Computed values

HISS run on Ti2AlC MAX phase, Hf atom occupying a Ti lattice site, 1 in 16 finished: density of states N(E) averaged over approximately EF ± 0.4 eV = 0.257 states/eV per atom